Bi₄CdSe₇ (P-3m1)
functional: AMSET without the carriers' screening of phonons (r²SCAN's bands fitted to HSE06's, with spin-orbit coupling)
mobility of electrons at 900 K by AMSET: 38 cm²/(V s)
peak power factor with electrons at 900 K by AMSET: 3.0 μW/(cm K²)
Seebeck coefficient with 10¹⁹ electrons per cm³ at 900 K by AMSET: -187 μV/K
peak figure of merit with electrons at 900 K for an assumed lattice: 0.21
mobility of electrons at 900 K by AMSET along the second-best axis: 56 cm²/(V s)
rate at which polar phonons scatter electrons in the pure crystal at 900 K: 162.9 per ps